compound & symmetry & system & theory & remark & result \\
\hline
orthorhombic CaMg3H8 & #71 & Ga atom occupying a Mg lattice site (site 1 of 2), on 1 of 6 sublattice sites & WC & doubtful: it includes the strain energy of another functional's geometry & substitutional energy 2.07 eV \\
rutile hafnium dioxide & - & (001) surface, slab thickness = 8.0 Å & HSE06@PBE & - & ionization energy 6.45 eV \\
TiMoS2Te2 & P-6m2 & N substituting for S, 1 in 8 & rev-vdW-DF2 & doubtful & D(E) averaged from about 0.4 eV below to about 0.4 eV above EF 0.557 states/eV per atom \\
triclinic InGaAl2P4 & #1 & - & PET-OMat-S (machine-learned potential) & - & mean atomic volume 22.2 Å3/atom \\